First-principles data

## amorphous Al2O3, one triplet O2 molecule, at one cell's lowest site, centred 2.36 Å from the nearest atom of the undisturbed glass, closest contact O to Al 2.37 Å
PBE0-D3(BJ) on r2SCAN+rVV10 geometries results
remark: not checked against measurements; a learned potential made the glass; the search can miss sites where the gas takes an electron or reacts
solution energy (relative to the free gas, negative if bound): 0.68 eV

## amorphous In-Ga oxide (In:Ga = 1:5), O atom (bonded to 3 Ga at 1.83 to 1.91 Å), defect-free, quenched sample 4
HSE06 on r2SCAN geometries results
remark: such values missed their lab check; a learned potential made the glass
C_Q(¹⁷O): 5.22 MHz

## bare Co(0001) surface, Cl atom (in AlCl2; bonded to Al) of the adsorbed product of the step AlCl3 → AlCl2* + Cl*, adsorbed at a surface density of 1.19 × 10¹⁴ per cm²
PBEsol ΔSCF on r2SCAN+rVV10 geometries results
remark: its lab check passed, but had no case like this; the product may have lower forms
BE(Cl 2p3/2) relative to the Fermi edge with single-line experimental calibration: 198.89 eV

## zinc-blende GaSb, Zn incorporated on the Ga sublattice complexed with Te incorporated on the Sb sublattice, most favourable atomic arrangement for each defect charge
HSE06 hybrid DFT results
remark: not checked against measurements
defect relaxation volume for q = 0: 1.8 Å³
strain derivative of the formation energy in charge state 0 under tensile biaxial strain in the (001) plane: -7 meV/%
rate of change of the formation energy with uniaxial-stress tensile strain along [110], q = 0, lowest value over orientations: -5 meV/%
strain derivative of the defect formation energy for uniaxial stress along [110] (tensile strain positive), charge state 0, maximum over defect orientations: -2 meV/%

## bare monoclinic HfO2(001), ordered monolayer of the phosphonic acid C11H23O3P (R-PO(OH)2 → RPO3H* + H*, R = undec-10-enyl, H* on a surface anion), 3.79 molecules per nm², 1 per cell
rev-vdW-DF2 results
remark: not checked against measurements; the surface may rebuild to a lower form; includes a rearrangement of the surface
monolayer formation energy per molecule from the uncoated substrate and the vapor (negative values favorable): -4.22 eV
reaction energy per unit area relative to the uncoated surface and gas-phase molecules (negative = favorable): -16.0 eV/nm²

## amorphous Ga-Zn oxide (Ga:Zn = 2:1), Ga atom (bonded to 5 O at 1.84 to 2.00 Å), defect-free, quenched sample 8
r2SCAN meta-GGA results
remark: such values missed their lab check; a learned potential made the glass
⁷¹Ga quadrupole coupling constant (C_Q): 14.9 MHz
quadrupolar asymmetry: 0.75

## wurtzite GaN, Mn incorporated on the Ga sublattice complexed with Ca incorporated on the Ga sublattice, charge -1, spin 2, about Cs symmetry, nucleus: Mn with 4 N at 1.87 to 2.04 Å, part of the defect and with the most spin
DD-PBE0 on HSE06 geometries results
Voronoi atomic spin population ρ: 3.732 electrons

## cleavage of the SnCl3(NH3)–Cl bond in gas-phase SnCl4(NH3)
CCSD(T)//ωB97X-D3(BJ) results
remark: not checked against measurements
BDE at 0 K: 3.44 eV

## cubic RhAl in Pm-3m, pure shear stress on the (110) plane in the [001] direction
r2SCAN meta-GGA results
separation of the rhodium–aluminum neighbours most extended by the load when sheared to 0% strain: 2.578 angstrom
separation of the rhodium–aluminum neighbours most extended by the load when sheared to 1.4% strain: 2.595 angstrom
separation of the rhodium–aluminum neighbours most extended by the load when sheared to 3.5% strain: 2.624 angstrom
separation of the rhodium–aluminum neighbours most extended by the load when sheared to 7% strain: 2.676 angstrom
separation of the rhodium–aluminum neighbours most extended by the load when sheared to 10.5% strain: 2.734 angstrom
separation of the rhodium–aluminum neighbours most extended by the load when sheared to 14% strain: 2.796 angstrom

## tetragonal TiAl3 in I4/mmm, vacancy-assisted Ir migration, starting from Ir_Al + V_Al, lowest-energy pair with Ir moved to the Ti site
optB86b-vdW on r2SCAN geometries results
remark: the same calculation in r2SCAN missed its lab check
extrinsic diffusion activation energy (fixed vacancy concentration): 0.93 eV

## hexagonal HfB2 in P6/mmm, vacancy-assisted Re migration, substituting for Hf, as a complex with a vacant Hf site
PBEsol on r2SCAN geometries results
remark: the same calculation in r2SCAN missed its lab check; may not be converged with the cell's size
extrinsic diffusion activation energy (fixed vacancy concentration): 5.53 eV

## CH3CH(CH3)OH adsorbed on Mo(110) precovered with 2.3 (EtCp) per nm², 1.75 nm² cell
RPBE//rev-vdW-DF2 results
remark: the same calculation in rev-vdW-DF2 missed its lab check on clean surfaces; the clean surface's cell may differ in width
E_ads − E_ads(clean surface), positive if weaker: 0.59 eV

## HCl attack on a GeH2(OH)-SeGeH3 cluster representing GeSe with Ge–Se bond rupture in aqueous medium, associative route in 1 M pre-associated etchant with 3 extra explicit solvent waters
ωB97M-V/SMD//B3LYP-D4 results
remark: this method missed its lab check
gas-phase electronic contribution to the activation free energy at 25 °C: -31.4 kJ mol⁻¹
continuum solvation contribution to ΔG‡ at 25 °C: 32.0 kJ mol⁻¹
zero-point component ΔE_ZPE of the Gibbs activation energy at 25 °C: 5.7 kJ mol⁻¹
thermal enthalpy term in the activation free energy at 25 °C: 1.8 kJ mol⁻¹
−TΔS‡ at 25 °C: 49.2 kJ mol⁻¹

## non-crystalline In–Ga–Zn oxide with [In]:[Ga]:[Zn] = 1:3:6, O atom (bonded to 1 Ga and 2 Zn; 2.94 Å from the defect) at an O vacancy (charge 0; the missing O was bonded to 2 Ga and 1 Zn; nearest metals Ga at 1.0 Å, Ga at 2.0 Å, Zn at 2.4 Å, Zn at 3.1 Å and Zn at 3.6 Å)
HSE06 on r2SCAN geometries results
remark: such values missed their lab check; a learned potential made the glass
C_Q(¹⁷O): 4.82 MHz

## SrTiO3(001) (tetragonal, TiO2-terminated), bare before adsorption of 14.9 HCl per nm², reaction HCl(g) → HCl(surface, split or whole), surface area of 1.21 nm² per cell
HSE06//r2SCAN+rVV10 results
remark: not checked against measurements; a rebuilt layer, which a real surface needn't reach
average reaction energy from zero to this coverage: -0.87 eV
average reaction energy from 9.9 per nm² to this coverage: -0.44 eV

## lead- and tantalum-doped TiO2 anatase (1 Pb and 2 Ta in place of titanium in 16 formula units), relaxed to zero stress, lowest-energy configuration sampled, SG P1, axes as in ideal anatase, a ≤ b
r2SCAN+rVV10 results
remark: not checked against measurements
lattice parameter a: 3.791 angstrom
b: 3.800 angstrom
unit cell parameter c: 10.131 angstrom
V/Z: 36.49 Å³
largest deviation of α, β or γ from 90°: 0.3 degrees

## tetragonal Nb4N3 in I4/mmm, Zn diffusing interstitially
r2SCAN meta-GGA results
remark: not checked against measurements; a lower path may be missing
in-plane migration barrier, (001) plane: 3.52 eV
Em (3D), upper bound: 4.45 eV
formation energy of the highest transition state for Zn migration, referenced to bulk Zn: 7.27 eV

## ordered Hf0.5Zr0.5O2 in P21, interstitial Pt atom, ordered alloy, at the chemical-potential limit that minimizes the defect formation energy, μ_Pt = 0 eV referenced to the element
r2SCAN with HSE06 band edges results
remark: a lower state may be missing; not checked against measurements
defect formation energy at the valence band maximum (q = +3): -0.83 eV
defect formation energy at the valence band maximum (q = +2): 0.56 eV
defect formation energy at the valence band maximum (q = +1): 3.73 eV
defect formation energy at the valence band maximum (q = 0): 6.37 eV
defect formation energy at the valence band maximum (q = -1): 10.67 eV
defect formation energy at the valence band maximum (q = -4): 23.70 eV

## Si DB backed by three Si atoms near the Si(001)/HfO2 interface, 0.6 Å into the Si from interface 1, the upper (001) face of Si against HfO2, total charge 0, reaction: Si-H → bare Si + H on a nearby anion
r2SCAN + transition-state theory with a kT/h prefactor results
remark: one path at one site in one model; the same calculation in HSE06 missed its lab check
log₁₀ of the forward reaction rate (s⁻¹) including zero-point energy at 125 °C: 2.0
log₁₀ of the forward reaction rate (s⁻¹) including zero-point energy at 400 °C: 6.7

## amorphous ternary oxide containing indium and gallium in a mole ratio of 1 to 1, O atom (neighbours In at 2.08 Å (which has 5 O), In at 2.10 Å (6 O), In at 2.13 Å (5 O); 2.38 Å from the defect) at an O vacancy (charge +2; the missing O was bonded to 3 In and 1 Ga; nearest metals In at 2.1 Å, Ga at 2.2 Å, In at 2.3 Å, In at 2.6 Å and Ga at 3.4 Å)
LAK on r2SCAN geometries results
remark: such values missed their lab check; a learned potential made the glass
C_Q(¹⁷O): 2.59 MHz
quadrupolar asymmetry: 0.49

## 4H-SiC, C interstitial complexed with S incorporated on the C sublattice, 4H polytype, charge +1, spin 1/2, on the hexagonal site of C, about C1 symmetry, nucleus: S with 4 Si at 2.14 to 2.20 Å, part of the defect, 2.68 Å from the atom with the most spin
r2SCAN on HSE06 geometries results
remark: the isotropic part lacks core polarization
³³S hfcc a_iso: 23.8 MHz
anisotropic ³³S hyperfine parameter b (A∥ = a + 2b): 1.76 MHz

## Zn2SnO4 (P4122) with Sb/(Sb+Zn) = 3.12% (7.7×10²⁰ cm⁻³), periodic neutral doping, 4 O neighbour shell, cell fixed at the r2SCAN lattice of the undoped host, site symmetry 2
r2SCAN meta-GGA results
remark: not checked against measurements
spin-orbit correction to the Fermi energy measured from the conduction band minimum of the undoped host with rigid bands at the same electron density: 0.000 eV

## wurtzite AlN, As incorporated on the N sublattice, overall spin moment 1 μB when the defect charge is +1, 0 μB when it is 0
r2SCAN meta-GGA results
mass-weighted structural difference ΔQ = (Σ mi ΔR_i²)^½ between charge states +1 and 0: 1.49 amu^½ Å
maximum ionic displacement between the +1 and 0 charge states: 0.21 angstrom

## HCOOH* decomposition to COOH* + H* over Ru(10-15) in the presence of coadsorbed ethylcyclopentadienyl (EtCp) at 1.8 nm⁻², in-plane cell area 1.69 nm²
RPBE//rev-vdW-DF2 results
remark: the clean surface was searched harder than the layer; the saddle is mainly another motion than the bond's breaking; the clean surface's cell may differ in width; the clean surface's value is doubtful
change in apparent activation energy relative to the clean surface, both measured from the gas phase: 0.11 eV

## amorphous ternary oxide containing indium and zinc in a mole ratio of 1 to 5, O atom (neighbours Zn at 1.94 Å (which has 4 O), Zn at 1.96 Å (4 O), Zn at 1.96 Å (4 O), Zn at 2.03 Å (5 O)), defect-free, melt-quenched sample 5, broadened by 1 eV, energy scale aligned to the experimental peak of ZnO
LAK with a full core hole on r2SCAN geometries results
remark: such values missed their lab check; a learned potential made the glass
O K-edge absorption onset at a cross section of 0.25 Mb: 532.14 eV
centre of gravity of the oxygen K-edge X-ray absorption spectrum over 528–548 eV: 538.66 eV
energy position of peak 1 of 3 in the O K-edge X-ray absorption near-edge structure: 534.5 eV
photon energy of O K-edge absorption peak 2 of 3: 537.3 eV
energy of the 3rd of 3 absorption maxima at the oxygen K edge: 543.1 eV

## orthorhombic GeSe, I incorporated on the Se sublattice, Δμi = 0 for all elements, relative to the elemental phases
r2SCAN+rVV10 with HSE06 band edges results
remark: not checked against measurements
formation energy (EF = Eg/2): 0.92 eV
energetically most favorable charge state, Fermi level halfway between VBM and CBM: 1 e

## gas-phase formation of Ir(CH3O)3F3 and HF from Ir(CH3O)2F4 and CH3OH by protonolysis
ωB97M-V//ωB97X-D3(BJ) results
remark: this method missed its lab check on transition metals' reaction enthalpies; strong spin-orbit coupling is left out
ΔrH(298 K): -27.0 kJ mol⁻¹
ΔG_rxn (100 °C, 1 bar): -19.4 kJ mol⁻¹
ΔG_rxn (200 °C, 1 bar): -16.9 kJ mol⁻¹
ΔG_rxn (300 °C, 1 bar): -14.4 kJ mol⁻¹
ΔG_rxn (400 °C, 1 bar): -11.9 kJ mol⁻¹

## hexagonal La2O3, Mn incorporated on the La sublattice, charge -1, spin 5/2, about C3v symmetry, nucleus: La with 7 O at 2.33 to 2.79 Å, 3.42 Å from the atom with the most spin, mean of 3 alike
HSE06 hybrid DFT results
remark: hardly checked against measurements for such a metal; the isotropic part lacks core polarization
smallest-magnitude principal value of the HFC tensor A(¹³⁹La): 1.10 MHz
intermediate-magnitude principal value of the ¹³⁹La hyperfine tensor: 1.11 MHz
largest-magnitude principal value of the HFC tensor A(¹³⁹La): 1.83 MHz

## clean tungsten (110) surface, ordered monolayer of the thiol C6HF5S (R-SH → RS* + ½ H2, R = pentafluorophenyl)
BEEF-vdW on rev-vdW-DF2 geometries results
remark: this kind of calculation missed its lab check; at one density or more, a packing with broken molecules is lower, so the layer may not last
most stable coverage by energy per molecule (among 2.83, 3.54 and 4.04): 3.54 molecules/nm²

## tetragonal ordered In0.5Al0.5P in P-4m2, interstitial Si atom
DD-RSH-CAM results
remark: a lower state may be missing; the guest may have taken a host atom's site; a charge may not be stable; this method missed its lab check
(4+/3+) CTL above the VBM: 0.22 eV
(4+/3+) CTL below the CBM: 2.15 eV

## monolayer H-WTe2 on a polar CuInP2S6 monolayer, √3×√3 on 1×1 cells, rotated by 30°, the polar layer strained to fit, as the polar layer's dipole switches from away from H-WTe2 to toward it
optB86b-vdW results
remark: not checked against measurements
change in the vacuum electrostatic potential offset V_top − V_bottom: 0.874 V
change in the valence band offset (H-WTe2's edge minus the polar layer's): -0.376 eV
change in the conduction band offset (H-WTe2's edge minus the polar layer's): -0.511 eV
change in the mean electrostatic potential at H-WTe2's atoms relative to the polar layer's: 0.463 V

## NH2/NH-terminated β-Si3N4(0001) with 6.0 NH2 nm⁻² and 6.0 NH nm⁻², O atom (in a molecule with no bond to the surface; bonded to C; accepting an H bond from N) of intact adsorbed tBuCOOH, adsorbed at a surface density of 0.67 × 10¹⁴ per cm²
r2SCAN ΔSCF on r2SCAN+rVV10 geometries results
remark: not checked against measurements
core-level O 1s binding-energy shift (relative to O bonded to C in gaseous tBuCOOH): -2.20 eV
initial-state part of the O 1s shift (relative to O bonded to C in gaseous tBuCOOH): -1.04 eV
final-state (screening) part of the O 1s shift (relative to O bonded to C in gaseous tBuCOOH): -1.16 eV